According to r²SCAN+rVV10, a top Ni atom (originally bonded to 5 O) carrying 2 Cl and 1 NH3 (the surface has 2 H on its O atoms) on clean NiO(100) surface (cell area 1.38 nm²) has a Bader charge of the Ni atom of 1.16 e, a total Bader charge of the ligands of -1.21 e, an outward displacement of the Ni atom of 1.26 Å, a length of the Ni atom's shortest bond to the surface of 2.03 Å and a number of the Ni atom's remaining bonds to the surface of 2.